DFT results

## Al1 As3 Ga1 In1, thin (10-10)-oriented layer, about 7 Å thick (on the ordered crystal's own axes)
PBEsol results
E_vac − E_VBM: 4.9 eV

## (100) beta-Ga2O3 surface (C2/m, #12), 18.2 Å film
PBE results
E_vac − E_VBM: 7.0 eV

## Mo1 S1 Se1, vanadium incorporated on the Mo sublattice in a sheet, 1 in 12
PBE results
remark: doubtful
E_vac − E_VBM: 5.2 eV

## (110) zinc-blende ZnSe surface, 6.0 Å film
r2SCAN results
E_vac − E_VBM: 5.9 eV
measured: ionisation energy 6.82 eV ((110) face, photothreshold)